Simulation summary

triclinic As6 Ga5 In3 P2 [P1], As<sub>P</sub><sup>×</sup> defect (site 1 of 2), calculated in a cell of 32 atoms
functional: HSE06
calculated largest spacing between adjacent energy levels near the Fermi level: 0.828 eV
calculated energy gap between occupied and unoccupied states: 0.828 eV